Formula, System, Theory, Remark, Result
free-standing (011) slab of polar orthorhombic (Pca21) Hf0.5Zr0.5O2 with 8 cation layers, "polar c axis, alternating Hf and Zr planes, 1 O per 37 Å² cell on each surface replaced by 2 Cl apiece, surfaces labeled by the as-cut polarization", r2SCAN+rVV10, "not checked against measurements; the film left that phase as it relaxed, and what it became depends on the search", "average Bader charge on the cations of cation plane 1, counting from the surface with positive polarization charge 2.59 e; average Bader charge on the cations of cation plane 2, counting from the surface with positive polarization charge 2.66 e; average Bader charge on the cations of cation plane 3, counting from the surface with positive polarization charge 2.67 e; average Bader charge on the cations of cation plane 4, counting from the surface with positive polarization charge 2.68 e; average Bader charge on the cations of cation plane 5, counting from the surface with positive polarization charge 2.68 e; average Bader charge on the cations of cation plane 6, counting from the surface with positive polarization charge 2.68 e"
"freestanding HfO2 membrane with (100) faces and 4 cation layers, derived from the tetragonal P42/nmc polymorph", "clean slab, indexed to a 3.6 × 3.6 × 5.2 Å bulk cell", r2SCAN+rVV10, "not checked against measurements; the film left that phase as it relaxed, and what it became depends on the search", average cation Bader charge in cation layer 1 from the surface (averaged over both surfaces) 2.60 e; average cation Bader charge in cation layer 2 from the surface (averaged over both surfaces) 2.62 e